DFT results

With PBE0, we obtain for rhombohedral Co₂LiNaCs₄F₁₂ (R3m) (remark: doubtful: it includes the strain energy of another functional's geometry) a mixing enthalpy with respect to R3̄m Cs₂NaCoF₆ and R3̄m Cs₂LiCoF₆ of -29.86 meV atom⁻¹.